Computed values

Formula, Case, Functional, Remark, Result
the reaction Mo(CH3C(CH2)(CH3)N)((CH3)3CN)(N(CH3)2)2* → Mo((CH3)3CN)(N(CH3)2)2* + CH3C(CH2)(CH3)N* on Mo(321), -, RPBE//rev-vdW-DF2, this method puts whole depositions too far uphill, reaction energy for separately adsorbed reactants and products -1.70 eV
"W (110), bare", "reaction EtI → C2H4* + I* + H* (in which further bonds part too; EtI = iodoethane), supercell area of 1.13 nm²", RPBE//r²SCAN+rVV10, not checked against measurements; other bonds change too, "reaction energy before product desorption, relative to the separated reactants -2.61 eV"
dissociation of adsorbed CFC(O)O into adsorbed CC(O)O and F on Ru(0001), -, r²SCAN+rVV10//rev-vdW-DF2, not checked against measurements, reaction energy for separately adsorbed reactants and products -1.12 eV
decomposition of surface-bound BH3 to surface-bound BH2 and H on Rh(111) with 4.0 coadsorbed Cl atoms per nm², A = 1.01 nm², rev-vdW-DF2, not checked against measurements, reaction energy for separately adsorbed reactants and products -0.02 eV
amorphous SiO2 with 4.1 OH per 100 Å² of surface, "reaction [C6H4N3]* + MoCl5 → Cl* + [C6H4N3]MoCl4 at a full inhibitor layer of benzotriazole (bound by benzotriazole + OH* → C6H4N3* + H2O; 2.1 per nm²), less one molecule per cell,, supercell area of 1.45 nm²", optB88-vdW//r²SCAN+rVV10, not checked against measurements; one patch of a glass that a learned potential made; the reference layer relaxed to a lower form; the slab has a lower form, "reaction energy before product desorption, relative to the separated reactants -0.56 eV; reaction energy from the separated reactants to the separated products 0.72 eV"